Simulation summary

nickel platinum selenide (NiPt2Se6) [C2/m], electrons; r²SCAN with spin–orbit coupling (remark: The undoped crystal's own electrons and holes change the coefficient by 10 μV/K or more up to 10²⁰ per cm³ at 300 K, up to 10²¹ at 600 K and up to 10²¹ at 900 K, and the second set's often at heavier doping and lower temperature too. Those values hang on the overlap, and on giving electrons and holes the same relaxation time. r2SCAN can close a real gap. HSE06 gives these bands a gap of 0.11 eV); highest power factor over relaxation time (300 K): 21 ×10¹⁰ W/(m K² s); highest power factor over relaxation time (600 K): 39 ×10¹⁰ W/(m K² s); highest power factor over relaxation time (900 K): 40 ×10¹⁰ W/(m K² s)
KCuPO4 [Cmce]; r²SCAN and HSE06; electronic permittivity: 2.60; ionic permittivity: 3.52; refractive index: 1.61; birefringence: 0.066; reflectance below the gap: 0.055; electronic polarisability: 8.46 Å³ per formula unit
ordered CaSe0.2S0.8 [C2/m], holes; HSE06 with spin–orbit coupling; highest power factor over relaxation time (300 K): 5.4 ×10¹⁰ W/(m K² s); highest power factor over relaxation time (600 K): 18 ×10¹⁰ W/(m K² s); highest power factor over relaxation time (900 K): 32 ×10¹⁰ W/(m K² s)
Li2MgPb intermetallic [Fm-3m], electrons; r²SCAN with spin–orbit coupling (remark: The undoped crystal's own electrons and holes change the coefficient by 10 μV/K or more up to 10²¹ per cm³ at 300 K, up to 10²¹ at 600 K and up to 10²¹ at 900 K, and the second set's often at heavier doping and lower temperature too. Those values, of which some even have their sign reversed, hang on the overlap, and on giving electrons and holes the same relaxation time. r2SCAN can close a real gap. HSE06 gives these bands no gap); Seebeck coefficient at 600 K (doping 1e+18 per cm³): 3 μV/K; Seebeck coefficient at 600 K (doping 1e+19 per cm³): 3 μV/K; Seebeck coefficient at 600 K (doping 1e+20 per cm³): 3 μV/K; Seebeck coefficient at 600 K (doping 1e+21 per cm³): 2 μV/K